First-principles data

Formula; Case; Method; E_surf [J/m2]
sellaite (MgF2); (100) face, 4.7 Å thick film; DFT (PBE); 0.66